Q: What does SCAN give for Sr2TiRuO6 (strontium titanium ruthenium oxide) (space group No. 87) (remark: doubtful: the cell and its end members may not have kept one structure)?
A: The ΔH_mix relative to SrRuO3 (I4/mcm) and SrTiO3 (I4/mcm) is -16.61 meV per atom.